First-principles data

With optB88-vdW//r²SCAN+rVV10, we obtain for the reaction Mo(CO)6 → Mo(CO)5* + CO at a full inhibitor layer of trimethoxy(phenyl)silane (bound by SiPh(OMe)3 + H* → SiC8H11O2* + CH4O; 2.1 per nm²), less one molecule per cell, on amorphous SiO2 surface bearing 4.1 OH groups per nm² (1.45 nm² supercell) (remark: not checked against measurements; one patch of a glass that a learned potential made; the reference layer relaxed to a lower form; the slab has a lower form) an apparent barrier (transition state vs. separated reactants) of 0.28 eV, an energy barrier with respect to the adsorbed state of 1.24 eV, a change in transition-state energy due to the inhibitor (inhibited − uninhibited, most favorable site on each) of 0.14 eV, a reaction energy from the separated reactants to the adsorbed products of -0.10 eV and an overall reaction energy, separated reactants to separated products of 0.07 eV.
With rev-vdW-DF2//r²SCAN+rVV10, we obtain for the reaction HfCp(NMe2)3 → C11H22HfN3* + H* (by C-H scission; HfCp(NMe2)3 = (cyclopentadienyl)tris(dimethylamido)hafnium) at a full inhibitor layer of aniline (bound by aniline → C6H6N* + ½ H2; 1.9 per nm²) on bare Ru(0001) (1.57 nm² cell) (remark: not checked against measurements) an apparent barrier (transition state vs. separated reactants) of -0.23 eV, an energy barrier with respect to the adsorbed state of 0.71 eV, a change in transition-state energy due to the inhibitor (inhibited − uninhibited, most favorable site on each) of 2.10 eV and a reaction energy from the separated reactants to the adsorbed products of -1.05 eV.
With ωB97M-V//r²SCAN+rVV10, we obtain for the reaction O-H* + Hf(NMe2)4 → O-Hf(NMe2)3* + HNMe2 (Hf(NMe2)4 = tetrakis(dimethylamido)hafnium) at a full inhibitor layer of bis(dimethylamino)dimethylsilane (bound by SiMe2(NMe2)2 + H* → SiC4H12N* + C2H7N; 1.7 per nm²) on amorphous HfO2 with 6.7 OH per nm² (1.19 nm² cell) (remark: not checked against measurements; includes a rearrangement of the surface; one patch of a glass that a learned potential made; the top may be a constrained point on the way into the layer) an apparent barrier (transition state vs. separated reactants) of -0.18 eV and a change in transition-state energy due to the inhibitor (inhibited − uninhibited, most favorable site on each) of 1.94 eV.
With r²SCAN+rVV10, we obtain for the reaction MoO2Cl2 → MoO2Cl* + Cl* at a full inhibitor layer of ethanol (bound by EtOH → C2H5O* + H*; 5.1 per nm²) on bare C54 TiSi2(001) surface (1.57 nm² supercell) (remark: not checked against measurements; from a constrained structure, not a true saddle; the slab has a lower form; the top may be a constrained point on the way into the layer) an apparent barrier (transition state vs. separated reactants) of -0.26 eV.
With r²SCAN on r²SCAN+rVV10 geometries, we obtain for the reaction Ti-O + H2 → Ti-H + H-O of one molecule with one Ti-O bond in TiO2 (amorphous) (for one 2.22 Å Ti–O linkage taken as typical, its attacked Ti having 6 bonds to O and its outgoing O bridging 4 Ti at 101°, 109° and 141° to the linkage) (remark: barely checked against measurements; a learned potential made the glass; other bonds change too; probably about 0.2 eV too low, to judge by coupled cluster on molecules; the search is unsure in glasses with a metal; reducing the cations instead may be far more favourable; includes a lasting rearrangement of the glass) a saddle-point energy (isolated molecule + pristine glass taken as zero) of 2.14 eV.
With rev-vdW-DF2 on r²SCAN+rVV10 geometries, we obtain for the reaction Si-N + NH3 → Si-NH2 + H-N of one molecule with one Si-N bond in amorphous Si44N62H26 (a model of SiN:H at 20 at.% H concentration) (attack on Si bonded to 4 N, cleaving one typical 1.75 Å bond to N that links 3 Si, at 116° and 125° to that bond) (remark: barely checked against measurements; the glass is a bond-switching model; probably about 0.2 eV too low, to judge by coupled cluster on molecules; the attacked bond doesn't fully break) a saddle-point energy (isolated molecule + pristine glass taken as zero) of 2.94 eV and an E_act with respect to the molecule's most favorable state next to the bond of 3.04 eV.
Calculations on the reaction N-H* + MoO2Cl2 → N-MoO2Cl* + HCl at a full inhibitor layer of dichlorodimethylsilane (bound by SiMe2Cl2 + H* → SiC2H6Cl* + HCl; 2.6 per nm²) on amorphous Si3N4 with 4.3 NH2 and 4.3 NH per nm² (1.16 nm² cell) with HSE06-D3(BJ)//r²SCAN+rVV10 (remark: not checked against measurements; its edge-sharing tetrahedra may be unusually reactive; one patch of a glass that a learned potential made; the slab has a lower form) yield an apparent barrier (transition state vs. separated reactants) of 0.32 eV, an energy barrier with respect to the adsorbed state of 1.30 eV, a reaction energy from the separated reactants to the adsorbed products of -0.10 eV and an overall reaction energy, separated reactants to separated products of 0.12 eV.
With r²SCAN+rVV10, we obtain for the reaction Si-O + NH3 → Si-NH2 + H-O of one molecule with one Si-O bond in OSG (SiCOH) with a Si-CH2-Si to Si-O-Si ratio of 1:3 (Si32C16O48H32 cell) (single reaction site picked for a low TS: breaking bond 1.62 Å, first shell of attacked Si 4 O, first shell of leaving O 2 Si, angle at leaving atom 162°) (remark: barely checked against measurements; the glass is a bond-switching model; probably about 0.2 eV too low, to judge by coupled cluster on molecules) a saddle-point energy (isolated molecule + pristine glass taken as zero) of 1.08 eV and an E_act with respect to the molecule's most favorable state next to the bond of 1.40 eV.
With rev-vdW-DF2//r²SCAN+rVV10, we obtain for the reaction Hf(NMe2)4 → C8H23HfN4* + H* (by C-H scission; Hf(NMe2)4 = tetrakis(dimethylamido)hafnium) at a full inhibitor layer of 1-octanethiol (bound by OctSH → C8H17S* + ½ H2; 6.1 per nm²), less one molecule per cell, on clean (111) facet of Cu (1.48 nm² supercell) (remark: not checked against measurements; from a constrained structure, not a true saddle) an apparent barrier (transition state vs. separated reactants) of 4.51 eV and an energy barrier with respect to the adsorbed state of 5.04 eV.
Calculations on the reaction Ru(tmm)(CO)3 → Ru(tmm)(CO)2* + CO (Ru(tmm)(CO)3 = tricarbonyl(trimethylenemethane)ruthenium) at a full inhibitor layer of butylphosphonic acid (bound by BuPO3H2 + OH* → PC4H10O3* + H2O; 1.4 per nm²), less one molecule per cell, on amorphous WO3 with 4.1 OH per nm² (a model of tungsten's native oxide) (1.46 nm² cell) with HSE06-D3(BJ)//r²SCAN+rVV10 (remark: not checked against measurements; an unconfirmed saddle; one patch of a glass that a learned potential made) yield an apparent barrier (transition state vs. separated reactants) of 0.84 eV, an energy barrier with respect to the adsorbed state of 1.70 eV and a change in transition-state energy due to the inhibitor (inhibited − uninhibited, most favorable site on each) of -0.21 eV.
Calculations on the reaction O-H* + AlMe2(OiPr) → O-AlMe2* + iPrOH (AlMe2(OiPr) = isopropoxodimethylaluminium) on amorphous Al2O3 surface bearing 7.2 OH groups per nm² (1.11 nm² supercell) with HSE06-D3(BJ)//r²SCAN+rVV10 (remark: r2SCAN+rVV10 missed its lab check on barriers; an unconfirmed saddle; one patch of a glass that a learned potential made; the slab has a lower form) yield an apparent barrier (transition state vs. separated reactants) of -2.41 eV.
With r²SCAN+rVV10, we obtain for the reaction C=C + HF → C(F)-CH of one molecule with one C=C bond in hydrogenated amorphous carbon (a-C:H) with 36% H (modelled as C96H54) (lowest found in a search over such bonds) (remark: barely checked against measurements; the glass is a bond-switching model; probably about 0.2 eV too low, to judge by coupled cluster on molecules) a saddle-point energy (isolated molecule + pristine glass taken as zero) of 0.49 eV.
With rev-vdW-DF2//r²SCAN+rVV10, we obtain for the reaction N-H* + MoO2Cl2 → N-MoOCl2(OH)* on TiN(111) capped with a complete NH layer in place of the next N layer (0.93 nm² supercell) (remark: r2SCAN+rVV10 missed its lab check on barriers) an apparent barrier (transition state vs. separated reactants) of -0.08 eV.
With rev-vdW-DF2//r²SCAN+rVV10, we obtain for the reaction [C6H5N]H* + InMe3 → [C6H5N]InMe2* + CH4 (InMe3 = trimethylindium) at a full inhibitor layer of aniline (bound by aniline → C6H6N* + ½ H2; 2.6 per nm²) on clean (110) facet of Mo (1.54 nm² supercell) (remark: not checked against measurements) an apparent barrier (transition state vs. separated reactants) of 0.79 eV, a reaction energy from the separated reactants to the adsorbed products of -0.84 eV and an overall reaction energy, separated reactants to separated products of -0.68 eV.
Calculations on the reaction CoCp2 → Co(C5H5)* + C5H5* (CoCp2 = bis(cyclopentadienyl)cobalt) at a full inhibitor layer of bis(dimethylamino)dimethylsilane (bound by SiMe2(NMe2)2 → SiC6H17N2* + ½ H2; 0.7 per nm²) on clean (0001) facet of Co (1.47 nm² supercell) with rev-vdW-DF2//r²SCAN+rVV10 (remark: not checked against measurements; from a constrained structure, not a true saddle; the inhibitors move aside, over an unknown barrier) yield an apparent barrier (transition state vs. separated reactants) of 0.16 eV, an energy barrier with respect to the adsorbed state of 1.20 eV and a change in transition-state energy due to the inhibitor (inhibited − uninhibited, most favorable site on each) of 1.02 eV.
With r²SCAN+rVV10, we obtain for the reaction [C5H7O2]* + Hf(NMe2)4 → NMe2* + [C5H7O2]Hf(NMe2)3* (Hf(NMe2)4 = tetrakis(dimethylamido)hafnium) at a full inhibitor layer of acetylacetone (enol) (bound by Hacac + OH* → C5H7O2* + H2O; 3.1 per nm²), less one molecule per cell, on amorphous Ta2O5 with 4.7 OH per nm² (1.27 nm² cell) (remark: not checked against measurements; from a constrained structure, not a true saddle; one patch of a glass that a learned potential made; the slab has a lower form) an apparent barrier (transition state vs. separated reactants) of -0.98 eV.
Calculations on the reaction Si-O + H2O → Si-OH + H-O of one molecule with one Si-O bond in OH-containing amorphous SiO2 (OH/Si molar ratio 1/6, cell composition Si36O75H6) (attack on Si bonded to 4 O, cleaving one typical 1.61 Å bond to O that bridges 2 Si at 171°) with r²SCAN+rVV10 (remark: barely checked against measurements; the glass is a bond-switching model; probably about 0.2 eV too low, to judge by coupled cluster on molecules) yield a saddle-point energy (isolated molecule + pristine glass taken as zero) of 1.15 eV and an E_act with respect to the molecule's most favorable state next to the bond of 1.61 eV.
Calculations on the reaction Ru(tmm)(CO)3 → Ru(tmm)(CO)2* + CO (Ru(tmm)(CO)3 = tricarbonyl(trimethylenemethane)ruthenium) at a full inhibitor layer of butanethiol (bound by BuSH + OH* → C4H9S* + H2O; 3.0 per nm²) on m-ZrO2(-111) hydroxylated with 4.5 bridging OH nm⁻² (1.33 nm² supercell) with r²SCAN+rVV10 (remark: not checked against measurements; an unconfirmed saddle) yield an apparent barrier (transition state vs. separated reactants) of 1.08 eV, an energy barrier with respect to the adsorbed state of 1.91 eV and a change in transition-state energy due to the inhibitor (inhibited − uninhibited, most favorable site on each) of 0.38 eV.
Calculations on the reaction Ru(tmm)(CO)3 → Ru(tmm)(CO)2* + CO* (Ru(tmm)(CO)3 = tricarbonyl(trimethylenemethane)ruthenium) at a full inhibitor layer of acetic acid (bound by AcOH → C2H3O2* + ½ H2; 7.4 per nm²), less one molecule per cell, on bare W(110) (1.48 nm² cell) with optB88-vdW//r²SCAN+rVV10 (remark: not checked against measurements; a lower path may exist; an unconfirmed saddle; the inhibitors move aside, over an unknown barrier) yield an apparent barrier (transition state vs. separated reactants) of 1.92 eV, an energy barrier with respect to the adsorbed state of 2.33 eV and a change in transition-state energy due to the inhibitor (inhibited − uninhibited, most favorable site on each) of 6.47 eV.
Calculations on the reaction Si-CH3 + NH3 → Si-NH2 + CH4 of one molecule with one Si-CH3 bond in hydrogenated amorphous SiC with 42 atomic percent hydrogen (simulated as Si40C44H60) (lowest value found among bonds of this type) with r²SCAN on r²SCAN+rVV10 geometries (remark: barely checked against measurements; the glass is a bond-switching model; probably about 0.2 eV too low, to judge by coupled cluster on molecules) yield a saddle-point energy (isolated molecule + pristine glass taken as zero) of 2.08 eV.
Calculations on the reaction Si-N + HBr → Si-Br + H-N of one molecule with one Si-N bond in Si2N2O (amorphous) (lowest value found among bonds of this type) with r²SCAN on r²SCAN+rVV10 geometries (remark: barely checked against measurements; a learned potential made the glass; probably about 0.2 eV too low, to judge by coupled cluster on molecules; the molecule may have easier ways to react; the attacked bond doesn't fully break) yield a saddle-point energy (isolated molecule + pristine glass taken as zero) of 1.07 eV.
Calculations on the reaction Si-O + HBr → Si-Br + H-O of one molecule with one Si-O bond in organosilicate glass (SiCOH) with one methyl group to each Si (modelled as Si22C22O33H66) (at one 1.64 Å bond picked for a low transition state, with the attacked Si bonded to O at 1.61, O at 1.64, O at 1.64 and C at 1.84 Å, and the leaving O to 2 Si at an angle of 127° to the bond) with rev-vdW-DF2 on r²SCAN+rVV10 geometries (remark: barely checked against measurements; the glass is a bond-switching model; probably about 0.2 eV too low, to judge by coupled cluster on molecules) yield a saddle-point energy (isolated molecule + pristine glass taken as zero) of 0.82 eV and an E_act with respect to the molecule's most favorable state next to the bond of 1.33 eV.
With rev-vdW-DF2//r²SCAN+rVV10, we obtain for the reaction [C4H9S]* + Hf(NMe2)4 → NMe2* + [C4H9S]Hf(NMe2)3 (Hf(NMe2)4 = tetrakis(dimethylamido)hafnium) at a full inhibitor layer of butanethiol (bound by BuSH + OH* → C4H9S* + H2O; 5.2 per nm²), less one molecule per cell, on amorphous InGaZnO4 surface bearing 6.9 OH groups per nm² (1.16 nm² supercell) (remark: not checked against measurements; from a constrained structure, not a true saddle; one patch of a glass that a learned potential made; the slab has a lower form) an apparent barrier (transition state vs. separated reactants) of 1.20 eV and an energy barrier with respect to the adsorbed state of 1.68 eV.
With r²SCAN on r²SCAN+rVV10 geometries, we obtain for the reaction Si-O + H2 → Si-H + H-O of one molecule with one Si-O bond in BPSG with an atomic ratio B:P:Si = 3:2:14 (modeled as Si28B6P4O75) (single reaction site picked for a low TS: breaking bond 1.61 Å, first shell of attacked Si 4 O, first shell of leaving O 2 Si, angle at leaving atom 149°) (remark: barely checked against measurements; the glass is a bond-switching model; other bonds change too; probably about 0.2 eV too low, to judge by coupled cluster on molecules) a saddle-point energy (isolated molecule + pristine glass taken as zero) of 1.83 eV and an E_act with respect to the molecule's most favorable state next to the bond of 1.61 eV.
With r²SCAN+rVV10, we obtain for the reaction Si-Si + H2 → Si-H + H-Si of one molecule with one Si-Si bond in amorphous H12Si108 (a-Si:H, 10 at.% H) (at one 2.43 Å bond picked for a low product, with the attacked Si bonded to 4 Si, and the leaving Si to 4 Si at angles of 62°, 91° and 119° to the bond) (remark: barely checked against measurements; a learned potential made the glass; some cells of the glass have a lower form; probably about 0.2 eV too low, to judge by coupled cluster on molecules; the highest of 2 saddles; a higher saddle may lie on the way) a saddle-point energy (isolated molecule + pristine glass taken as zero) of 1.36 eV.